Calculations on Cu4MgNb2Te8 (space group #119) with r²SCAN yield a magnetic moment of 0.00 μB per atom.
Calculations on BaS2 (space group #15) with r²SCAN yield a magnetic moment of 0.00 μB per atom.
With r²SCAN, we obtain for V3Fe5CuGe (space group #160) (remark: the magnetic order is undecided) a magnetic moment of 0.75 μB per atom.
Calculations on Cd2AsI (space group #26) with HSE06+D3 yield a magnetic moment of 0.00 μB per atom.
Calculations on Zn(NH2)F (space group I4mm) with r²SCAN yield a magnetic moment of 0.00 μB per atom.
With HSE06, we obtain for InP8N14 (space group #25) a magnetic moment of 0.00 μB per atom.
Calculations on Hf2TiPt3Zn3 (space group #62) with r²SCAN yield a magnetic moment of 0.00 μB per atom.
With r²SCAN, we obtain for Mg2CuAgSb2 (space group I-4c2) a magnetic moment of 0.00 μB per atom.
Calculations on ScMgPt2 (space group Fm-3m) with r²SCAN yield a magnetic moment of 0.00 μB per atom.
With GGA-PBEsol, we obtain for Ca2UO5 (space group #14) a magnetic moment of 0.00 μB per atom.
Calculations on SiP (space group R3m) with r2SCAN+rVV10 yield a magnetic moment of 0.00 μB per atom.
With r2SCAN0, we obtain for Lu4Be3O9 (space group P21/c) a magnetic moment of 0.00 μB per atom.